Calculated properties

crystal; symmetry; theory; calculated E_g [eV]
Mg4Te3S; Pmm2; G0W0 with spin-orbit coupling; 3.4